Simulation summary

Q: What does Boltzmann equation in the hybrid HSE06 give for Ba3Ir2O9 (space group R-3c) (temperature: 300) (remark: without scattering by spins)?
A: The direction-averaged lattice thermal conductivity κ_lat at room temperature from the HSE06 phonon BTE is 0.984 W/m·K, the min. principal κL (300 K, BTE, HSE06) is 0.96 W/m·K and the κph anisotropy ratio (max/min, 300 K, HSE06-BTE) is 1.08.

Q: What does r²SCAN, harmonic give for Zr2GeTe (space group P63/mmc)?
A: The softest optical mode frequency at the Γ point (r2SCAN, negative for an unstable mode) is 83 cm^-1, the ω_max(Γ) (r2SCAN, no LO-TO splitting) is 259 cm^-1, the ω_min at cell-doubling q-points (r2SCAN, negative if imaginary) is 45 cm^-1, the wavenumber of the largest imaginary mode at the r²SCAN level (written as negative, 0 if absent) is 0 cm^-1, the maximum phonon frequency (r2SCAN) is 259 cm^-1 and the mean phonon wavenumber at the r²SCAN level is 161 cm^-1.

Q: What does r2SCAN give for the (11-26) surface of Mg3MnNi8 (space group R3m)?
A: The surface energy σ is 1.86 J m⁻².

Q: What does r2SCAN give for Hf3InN (space group Cmcm)?
A: The electrical resistivity due to phonon scattering at room temperature in the direction of highest conductivity, calculated with r²SCAN is 16.09 μΩ·cm.

Task: estimate the PBEsol result for Zr6PtSb2 (space group P-62m).
Answer: square-wire resistivity ρ (w = 8 nm, T = 300 K) 24.9 μΩ·cm

Q: What does r2SCAN give for DyAl2Si2 (space group P-3m1)?
A: The rigidity modulus is 47 GPa and the Young modulus is 119 GPa.

Task: estimate the r2SCAN result for the (3 1 -1) surface of Ba2PrOsO6 (space group C2/m).
Answer: surface energy σ 1.15 J m⁻²

Task: estimate the r2SCAN result for Sc5MgGa3 (space group P63/mcm) (remark: the magnetic order is undecided).
Answer: largest atomic magnetic moment 0.28 Bohr magnetons, magnetization 0.09 T, magnitude of the spin polarization at the Fermi level 66 % and energy by which FM order is favored over the best competing order -1 meV per magnetic atom